First-principles data

Cu2O(111), starting from the clean surface, with 7.3 O per nm² each exchanged for 2 Cl, removal of one surface atom as CuCl(g), 1.24 nm² supercell
functional: RPBE//r2SCAN+rVV10
remark: not checked against measurements; a rebuilt layer, which a real surface needn't reach; an upper bound
ΔE_removal at the most favorable site found, with any ligands drawn from the surface: 1.44 eV

Ir(111)-(2×2) with 0.25 ML of O in fcc sites, surface O atom (bonded to H, and to Si of the adsorbate; 2.0 Å above the adsorbate-free surface's top heavy atom) beside reacted SiH3(NEt2) (split into C4H11NSi (on Ir and O), OH (with O from the slab, with no bond to the surface) and H (on Ir)), adsorption density 0.98 nm⁻²
functional: RPBE ΔSCF on r2SCAN+rVV10 geometries
remark: its lab check passed, but had no case like this; other products may be lower
BE(O 1s) relative to the Fermi edge with single-line experimental calibration: 531.30 eV

Rh(CH2CHCH2)(CO)2_ads → Rh(CO)2_ads + CH2CHCH2_ads on the Al/Rh-terminated (110) face of RhAl (areal density of preadsorbed Rh = 15.8 nm⁻²), supercell area of 1.01 nm²
functional: r2SCAN+rVV10//rev-vdW-DF2
remark: the same calculation in rev-vdW-DF2 missed its lab check on clean surfaces' barriers; the saddle is mainly another motion than the bond's breaking; it binds differently on the clean surface
coverage-induced shift of the transition-state energy from its clean-surface value, both relative to the gas phase: -0.05 eV

Cl-Si(100) surface (2×1, 1 Cl on each dimer atom), etch step Cl(g) → Cl (on the site's own Si), with the surface's Ge-Si parted (the first reaction of Cl• near the Si-Si back bond of (*Ge)(*Si)SiCl2; once the site has reacted with 1 Cl2; Ge in place of one of the site's Si neighbours), cell area 1.18 nm²
functional: transition-state theory on HSE06-D3(BJ)//r2SCAN+rVV10
remark: this method missed its lab check on barriers; another bond may react more easily; includes the strain of a crowded layer; its electronic state is in doubt; semilocal DFT tends to lower or remove radicals' barriers
base-10 logarithm of the first-order rate constant in s⁻¹ for reaction of the adsorbed reactant at 25 °C: 9.6
base-10 logarithm of the first-order rate constant in s⁻¹ for reaction of the adsorbed reactant at 250 °C: 10.7
base-10 logarithm of the first-order rate constant in s⁻¹ for reaction of the adsorbed reactant at 600 °C: 11.3